Simulation summary

| Formula | Space group | System | Functional | Remark | Result |
|---|---|---|---|---|---|
| diamond cubic silicon | Fd-3m, #227 | Ge_Si–Te_Si, net spin moment: 1 μB for charge +1, 0 μB for charge 0 | HISS | depends on the cell's size; such values missed their lab check | emission width at 0 K (electron capture at charge +1) 0.04 eV; emission width at 0 K (hole capture at charge 0) 0.05 eV |
| cubic yttrium(III) oxide | Ia-3, #206 | Zn_Y, Y site surrounded by 6 O atoms averaging 2.28 Å away, m_tot(q = 0) = 1 μB, m_tot(q = -1) = 0 μB | DD-r²SCAN | the same atoms are lower as another defect; such values missed their lab check | emission width at 0 K (electron capture at charge 0) 0.56 eV |
| hexagonal lanthanum(III) oxide | - | vanadium replacing lanthanum, net spin moment: 0 μB for charge +2, 1 μB for charge +1 | DD-r²SCAN | the host also self-traps holes; such values missed their lab check | emission width at 0 K (hole capture at charge +1) 0.54 eV |
| 4H-silicon carbide | - | As_Si–B_C, on the quasi-cubic site of C and the quasi-cubic site of Si, net spin 1 μB at charge +1 and 0 μB at charge 0 | DFT-r2SCAN | one charge would lose its carrier to a band; such values missed their lab check | emission width at 0 K (electron capture at charge +1) 0.34 eV |
| c-boron nitride | - | Bᵢ, net spin moment: 1 μB for charge 0, 0 μB for charge -1 | DFT-r2SCAN | such values missed their lab check | emission width at 0 K (hole capture at charge -1) 0.62 eV |
| monoclinic hafnium dioxide | - | N_O–N_O, first O site 3-coordinate by Hf, mean 2.08 Å, second O site 3-coordinate by Hf, mean 2.08 Å, spin-only moments 2 μB (charge +2) and 1 μB (charge +1) | DFT-HSE06 | the spin is unsure; the host also self-traps holes; such values missed their lab check | emission width at 0 K (hole capture at charge +1) 0.56 eV |
| α-aluminium oxide | R-3c, #167 | Pb_Al, net spin moment: 0 μB for charge +1, 1 μB for charge 0 | DFT-HSE06 | such values missed their lab check | emission width at 0 K (electron capture at charge +1) 0.69 eV; emission width at 0 K (hole capture at charge 0) 0.64 eV |
| cubic diamond (carbon) | - | Rh_C, net spin moment: 1 μB for charge 0, 0 μB for charge -1 | DFT-r2SCAN | the spin is unsure; such values missed their lab check | emission width at 0 K (hole capture at charge -1) 0.22 eV |